DFT results

Formula, Symmetry, Method, Result, measured
MgZn2N2, P-3m1, r2SCAN, density 5.60 g/cc; formation energy with respect to competing phases 30 meV atom⁻¹; crystal binding energy relative to isolated atoms 3.17 eV per atom, -
zircon-type yttrium orthoarsenate, "I41/amd, no. 141", r2SCAN+rVV10, density 4.85 g/cc; formation energy with respect to competing phases 8 meV atom⁻¹; crystal binding energy relative to isolated atoms 5.81 eV per atom, "density = 4.866 g/cm³ (chernovite, single crystal, calculated from X-ray cell)"
Hf1 Mo1 Sb4, "Cm, no. 8", HSE06, density 9.30 g/cc; formation energy with respect to competing phases -5 meV atom⁻¹, -
Ca2 Ni1 O6 W1, "Fm-3m, no. 225", r2SCAN+U, density 5.90 g/cc; formation energy with respect to competing phases 106 meV atom⁻¹, -